formula  method  E − E(diamond structure) [meV/atom]
hexagonal diamond silicon  MACE-MPA-0 (machine-learned potential)  -2.89